DFT results

compound & system & method & remark & core-level Mg 2p3/2 binding-energy shift (relative to the substrate's own line) [eV] & initial-state part of the Mg 2p3/2 shift (relative to the substrate's own line) [eV] & final-state (screening) part of the Mg 2p3/2 shift (relative to the substrate's own line) [eV] \\
\hline
bare MgO(100) surface & surface Mg atom (bonded to 5 O, and to F of the adsorbate; 0.1 Å above the adsorbate-free surface's top heavy atom; one of 4 alike) beside intact adsorbed WF6, θ = 0.71 nm⁻² & r²SCAN ΔSCF on r²SCAN+rVV10 geometries & its lab check passed, but had no case like this; a bond of the surface opens & 0.81 & 0.57 & 0.24 \\